DFT results

Yb2SnNbO6 in C2/m, monoclinic by HSE → calculated direct band gap 0.14 eV